First-principles data

## CoNi3Si8 [Fmmm], Sb substituting for Si, 1 in 16
DFT (r2SCAN) results
average DOS within approximately ±0.4 eV of the Fermi level: 0.224 states/eV per atom